Q: What does HSE06 give for Ni5Se2Sn (space group I4/mmm, tetragonal) (remark: doubtful: it includes the strain energy of another functional's geometry)?
A: The formation enthalpy is -0.29 eV per atom.

Q: What does BEEF-vdW give for Ca3CdZn3 (space group Imm2, orthorhombic)?
A: The formation enthalpy is -0.27 eV per atom.

Q: What does mBEEF give for EuPt2 (space group Fd-3m, cubic) (remark: doubtful: it includes the strain energy of another functional's geometry)?
A: The formation enthalpy is -1.06 eV per atom.

Q: What does r2SCAN give for AgCuGa2Se4 (space group Amm2)?
A: The formation enthalpy is -0.51 eV per atom.

Task: estimate the PET-MAD-S 1.6 (machine-learned potential) result for GaScY (space group Pnma, orthorhombic).
Answer: formation enthalpy -0.62 eV per atom

Task: estimate the r2SCAN result for Gd7I12Ru (space group R-3, rhombohedral) (remark: doubtful: the cell isn't fully relaxed).
Answer: formation enthalpy -1.57 eV per atom

Task: estimate the LDA result for GeSSe (space group P21/c) (remark: doubtful: it includes the strain energy of another functional's geometry).
Answer: formation enthalpy -0.29 eV per atom

Q: What does LDA give for ordered SrZn0.75Hg0.25O2 (space group R-3m, rhombohedral) (remark: doubtful: it includes the strain energy of another functional's geometry)?
A: The formation enthalpy is -2.19 eV per atom.

Task: estimate the r2SCAN result for Ag6Al4CuNi5 (space group Fmm2, orthorhombic).
Answer: formation enthalpy -0.05 eV per atom

Task: estimate the PET-MAD-S 1.6+D3(BJ) (machine-learned potential) result for ordered In0.6Al0.4As0.6Sb0.4 (space group Imm2, orthorhombic).
Answer: formation enthalpy -0.32 eV per atom

Q: What does MACE-MPA-0 (machine-learned potential) give for ordered Sn0.1875Si0.3125Ge0.5 (space group R3m, rhombohedral)?
A: The formation enthalpy is 0.08 eV per atom.

Task: estimate the r2SCAN+D4 result for O2SeSr4Te (space group Amm2, orthorhombic) (remark: doubtful: it includes the strain energy of another functional's geometry).
Answer: formation enthalpy -2.51 eV per atom

Q: What does MACE-MPA-0 (machine-learned potential) give for ordered Cs0.25Li0.75Ta0.25Nb0.75S3 (space group R-3, rhombohedral)?
A: The formation enthalpy is -0.85 eV per atom.

Task: estimate the HSE06 result for Na3Ba3As2Bi (space group P-62m).
Answer: formation enthalpy -0.97 eV per atom

Task: estimate the mBEEF result for Mg3Pr (space group Fm-3m) (remark: doubtful: it includes the strain energy of another functional's geometry).
Answer: formation enthalpy -0.18 eV per atom
Measurements on it find a formation enthalpy of -46.7 kJ/mol.

Task: estimate the PET-OMat-S (machine-learned potential) result for Fe5MnPt4 (space group P4/m, tetragonal).
Answer: formation enthalpy -0.16 eV per atom

Task: estimate the rVV10 result for U3Ga5 (space group Cmmm).
Answer: formation enthalpy -0.14 eV per atom

Q: What does PBEsol give for MgPb2Se5Sn2 (space group Imm2, orthorhombic)?
A: The formation enthalpy is -0.61 eV per atom.

Task: estimate the PBEsol result for ordered GaP0.4Sb0.6 (space group R3m, rhombohedral).
Answer: formation enthalpy -0.16 eV per atom

Q: What does PET-OMat-S (machine-learned potential) give for CuNi2PtTi8 (space group I4/mmm, tetragonal)?
A: The formation enthalpy is -0.36 eV per atom.

Task: estimate the optPBE-vdW result for Zr3Pd3GeSi2 (space group Imm2) (remark: doubtful: it includes the strain energy of another functional's geometry).
Answer: formation enthalpy -0.73 eV per atom

Q: What does optB88-vdW give for Al5Co2Rh3 (space group P2/m, monoclinic) (remark: doubtful: it includes the strain energy of another functional's geometry)?
A: The formation enthalpy is -0.87 eV per atom.

Task: estimate the PBEsol result for AsAu2Ba2BiPt2Sb2 (space group Pm, monoclinic).
Answer: formation enthalpy -0.71 eV per atom

Q: What does rMS-RPBEl give for B6CrV2 (space group P6/mmm, hexagonal) (remark: doubtful: it includes the strain energy of another functional's geometry)?
A: The formation enthalpy is -0.59 eV per atom.